Computed values

DFT (r2SCAN) predicts that an O atom (bonded to 1 Ga and 2 Zn; 2.54 Å from the defect) at an O vacancy holding one H (charge -1; as H on metal; the missing O was bonded to 1 Ga and 2 Zn; nearest metals Zn at 1.8 Å, Zn at 2.5 Å, Ga at 2.7 Å, Zn at 3.4 Å and Ga at 3.8 Å) in low-density a-InGaZnO₄ (ρ = 5.53 g/cm³) (remark: not checked against measurements; a learned potential made the glass; metals trap two of the electrons, and in HSE06 such forms are almost never as stable as charge +1; without the cell's charged background, about 0.2 eV higher per unit of positive charge; with the core hole its sign may differ) has an initial-state O 1s binding-energy shift (relative to its element's mean in the defect-free film) of -0.47 eV and an initial-state O 1s binding-energy shift (relative to the same atom without the defect) of 0.13 eV.